According to r²SCAN+rVV10//rev-vdW-DF2, CCNH on the (111) surface of platinum (remark: the same calculation in rev-vdW-DF2 missed its lab check) has a ΔE<sub>f</sub> (vs. CH<sub>4</sub>(g), NH<sub>3</sub>(g), H<sub>2</sub>(g)) of 3.59 eV.

According to rev-vdW-DF2, CCO on the (100) surface of iridium (remark: this method missed its lab check) has a ΔE<sub>f</sub> (vs. CH<sub>4</sub>(g), H<sub>2</sub>O(g), H<sub>2</sub>(g)) of 2.36 eV.

According to r²SCAN+rVV10//rev-vdW-DF2, CHCHC adsorbed on Ni-terminated δ-Ni2Si(100) (axes b < a < c) precovered with 15.3 Si per nm² (1.05 nm² cell) (remark: the same calculation in rev-vdW-DF2 missed its lab check on clean surfaces) has a ΔE<sub>form</sub> (ref. CH<sub>4</sub>(g) and H<sub>2</sub>(g)) of 3.96 eV and a shift in adsorption energy vs. the clean surface (positive if weaker) of 0.09 eV.

At the r²SCAN+rVV10//rev-vdW-DF2 level, CHNC adsorbed on Co/Si-terminated CoSi2(110) (remark: the same calculation in rev-vdW-DF2 missed its lab check) shows a ΔE<sub>f</sub> (vs. CH<sub>4</sub>(g), NH<sub>3</sub>(g), H<sub>2</sub>(g)) of 3.79 eV.

According to r²SCAN+rVV10//rev-vdW-DF2, CCHC on N-precovered Rh(111) (6.0 N/nm²) (A = 1.01 nm²) (remark: the same calculation in rev-vdW-DF2 missed its lab check on clean surfaces; the layer has a lower arrangement that the search missed; the slab's lower magnetic state isn't used) has a ΔE<sub>form</sub> (ref. CH<sub>4</sub>(g) and H<sub>2</sub>(g)) of 5.08 eV and a shift in adsorption energy vs. the clean surface (positive if weaker) of 0.93 eV.

According to DFT (r2SCAN), a neutral silicon vacancy in hexagonal niobium disilicide in P6<sub>2</sub>22 (Δμ<sub>i</sub> ≤ 0 and vacancy E<sub>f</sub> ≥ 0 as the only bounds on the rich limits, no limits from other compounds) (remark: not checked against measurements) has a defect formation energy (Nb-rich) of 1.63 eV and a defect formation energy (Si-rich) of 2.43 eV.

At the DFT (r2SCAN) level, interstitial oxygen in amorphous indium gallium oxide (In:Ga = 3:1) (at a site where it rests at charge 0 as a peroxide ion, with O bonded to In at 2.18 Å, In at 2.20 Å, In at 2.37 Å, and O bonded to Ga at 2.14 Å, In at 2.19 Å, Fermi level at the conduction band minimum, against ½O2) (remark: a learned potential made the glass; not checked against measurements, and a related check on crystals missed; one site in one model) shows an energy of formation for charge state -2 of 0.16 eV.

According to DFT (r2SCAN), interstitial hydrogen near the interfaces of a ZrO<sub>2</sub>/SiO<sub>2</sub> bilayer dielectric on Si(001) (2.4 Å into the amorphous ZrO2 from interface 2, the first interface of SiO2 with ZrO2, bonded to 1 O at charge +1, bonded to 2 Zr at charge -1, Fermi level at the VBM of Si, against H2 molecules) (remark: one site in one model; the H stays a proton, with its electrons on the stack's own atoms; not checked against measurements) has a formation energy for a defect charge of 0 of 0.67 eV.

At the DFT (r2SCAN) level, a near-interface V_C at SiO<sub>2</sub>/4H-SiC(1-100) (3.7 Å into the 4H-SiC from interface 1, at a site bonded to 4 Si, Fermi level at the VBM of 4H-SiC, against graphite) (remark: one site in one model; not checked against measurements) shows a formation energy for a defect charge of +2 of 2.53 eV, a formation energy for a defect charge of +1 of 3.43 eV, a formation energy for a defect charge of 0 of 4.74 eV, a formation energy for a defect charge of -1 of 6.99 eV and a formation energy for a defect charge of -2 of 9.43 eV.

At the optB88-vdW//rev-vdW-DF2 level, Al(EtCp)Cl adsorbed on Al/Ru-terminated RuAl(110) (remark: the same calculation in rev-vdW-DF2 missed its lab check; an adsorbate's ring lies on the surface, and has nearly left its metal; some starts fell apart, so it may be short-lived) shows a formation energy (reference phases: Al(s), CH<sub>4</sub>(g), HCl(g), H<sub>2</sub>(g)) of 2.82 eV.

According to DFT (r2SCAN), oxygen vacancy (V_O) in the vicinity of the Al<sub>2</sub>SiO<sub>5</sub>/GaN(0001) interface (3.3 Å into the amorphous Al2SiO5 from interface 2, the N face, (000-1), of GaN against Al2SiO5, at a site bonded to 1 Al + 1 Si, Fermi level at the VBM of GaN, against O2 molecules) (remark: one site in one model; not checked against measurements) has a formation energy for a defect charge of 0 of 6.08 eV.

At the DFT (r2SCAN) level, V_O near the interface of orthorhombic Hf<sub>0.5</sub>Zr<sub>0.5</sub>O<sub>2</sub> with its (100) face on amorphous Al<sub>2</sub>O<sub>3</sub> (4.2 Å into the amorphous Al2O3 from interface 1, at a site bonded to 3 Al, Fermi level at the VBM of orthorhombic Hf0.5Zr0.5O2, against O2 molecules) (remark: one site in one model; not converged with the cell's size; a lower structure may be missing; not checked against measurements) shows a formation energy for a defect charge of +2 of 0.84 eV.